HSE06 run on •N≡Ga3 center near the interface of SiO2 on GaN(1-100), 0.9 angstroms inside the GaN from interface 2 (remark: one site in one model; shallow levels aren't counted) finished: preferred charge state in the p-type limit (Fermi level at the GaN VBM) = 0.00 e, equilibrium charge state with EF at the conduction band edge of GaN = -1 e
TASK run on N vacancy near the pseudomorphic Al0.25Ga0.75N/GaN(0001) interface, 1.0 Å into Al0.25Ga0.75N from interface 1, Ga-face GaN (0001) / Al0.25Ga0.75N, 4-fold Ga coordination (remark: one site in one model; shallow levels aren't counted) finished: preferred charge state in the p-type limit (Fermi level at the GaN VBM) = 1 e, equilibrium charge state with EF at the conduction band edge of GaN = -1 e